Au5Sn (space group R32), +1.5% biaxial strain in the (0001) plane, other dimensions held by DFT-PBEsol (remark: doubtful: the k-mesh, or the interpolation on it, may be too coarse) -> strain energy E$_{s}$ 7.320 meV atom⁻¹, average in-plane stress (σ$_{xx}$ + σ$_{yy}$)/2 (tensile > 0) 4.236 GPa
Sc$_{2}$GaAlO$_{6}$ (space group P$\bar{6}$m2, hexagonal), -2% biaxial strain in the (0001) plane by SevenNet-l3i5 (machine-learned potential) -> strain energy E$_{s}$ 8.723 meV atom⁻¹, average in-plane stress (σ$_{xx}$ + σ$_{yy}$)/2 (tensile > 0) -6.671 GPa
SnSi2 (space group I-4m2), -2.25% biaxial strain in the (001) plane, other dimensions held by GFN1-xTB (tight binding) -> strain energy E$_{s}$ 13.61 meV atom⁻¹, average in-plane stress (σ$_{xx}$ + σ$_{yy}$)/2 (tensile > 0) -4.057 GPa
Ni$_{4}$GeSi (space group Pmn2$_{1}$, orthorhombic), +1% uniaxial strain along [010] by PET-MAD-S 1.6 (machine-learned potential) -> strain energy E$_{s}$ 0.326 meV atom⁻¹, uniaxial stress (+ tensile, − compressive) 0.925 GPa
Hf$_{3}$TiNb$_{2}$N$_{6}$ (space group C2/m, monoclinic), +1.5% uniaxial strain along [001] by PET-OMat-S (machine-learned potential) -> strain energy E$_{s}$ 2.281 meV atom⁻¹, uniaxial stress (+ tensile, − compressive) 4.246 GPa
CoFe3 (space group P4/mmm), -0.75% biaxial strain in the (001) plane by MACE-MPA-0 (machine-learned potential) -> strain energy E$_{s}$ 1.263 meV atom⁻¹, average in-plane stress (σ$_{xx}$ + σ$_{yy}$)/2 (tensile > 0) -2.271 GPa
SnF$_{2}$ (space group P4$_{1}$2$_{1}$2, tetragonal), +1% biaxial strain in the (110) plane by PBEsol0 (remark: doubtful: it includes the strain energy of another functional's geometry) -> strain energy E$_{s}$ 2.531 meV atom⁻¹
3R graphite (C), +2% biaxial strain in the (0001) plane by r²SCAN+rVV10 -> strain energy E$_{s}$ 26.31 meV atom⁻¹, average in-plane stress (σ$_{xx}$ + σ$_{yy}$)/2 (tensile > 0) 23.30 GPa